DFT results

Q: What does HSE06 give for nitrogen at the oxygen position neighboring boron at the magnesium position ($\mathrm{N_{O}}$–$\mathrm{B_{Mg}}$) in MgO (charge -1, spin 1/2, about Cs symmetry, nucleus: Mg with 5 O at 2.02 to 2.15 Å, 1 N at 2.09 Å and 1 B at 2.38 Å, 2.38 Å from the atom with the most spin) (remark: this charge is never the stable one; the isotropic part lacks core polarization)?
A: The ²⁵Mg Fermi contact term a$_{iso}$ is -5.82 MHz and the ²⁵Mg axial hyperfine parameter b (A∥ = a + 2b) is -0.15 MHz.

Task: estimate the r2SCAN on HSE06 geometries result for Ge on Al's site next to Mg on Al's site in α-Al2O3 [R-3c] (charge -1, spin 1/2, about C3 symmetry, nucleus: Mg with 6 O at 1.95 to 2.11 Å, part of the defect, 2.72 Å from the atom with the most spin) (remark: this charge is never the stable one; the isotropic part lacks core polarization).
Answer: ²⁵Mg Fermi contact term a$_{iso}$ 0.38 MHz and ²⁵Mg axial hyperfine parameter b (A∥ = a + 2b) -0.10 MHz